Computed values

At the r²SCAN+rVV10 level, Pca2₁ ZrO2 with 6.25% Mg on cation sites, compensated by vacancies on 3.12% of O sites ((001)-oriented film at 0% biaxial strain, single Zr30Mg2O62 special quasirandom structure) (remark: the polar phase is strongly distorted) shows a cell volume per cation of 33.79 Å³, a mean polar off-site displacement of the anion sublattice from fluorite of 0.205 Å and an average in-plane stress (positive = tensile, negative = compressive) of 0.4 GPa.

According to rev-vdW-DF2, the elementary step AlH(N(CH3)2)* → AlH* + N(CH3)2* over the Al/Sc-terminated Al3Sc(111) slab (remark: this method puts whole depositions too far uphill) has a reaction energy E_rxn, non-interacting separate adsorbates of 0.35 eV.

According to rev-vdW-DF2, the reaction CHCCHCCH* → CHCCH* + CHC* on Al-terminated RuAl(100) (remark: not checked against measurements) has a reaction energy E_rxn, non-interacting separate adsorbates of 1.06 eV.

At the B2GP-PLYP-D3(BJ)//ωB97X-D3(BJ) level, gaseous AlBr3(NHMe2) (name: tribromo(dimethylamine)aluminium) (remark: not checked against measurements) shows an ionisation energy (vertical) of 9.83 eV, an ionization energy (adiabatic) of 9.29 eV, an AEA of -0.01 eV and an E(neutral) − E(anion) at the anion's equilibrium geometry of 1.74 eV.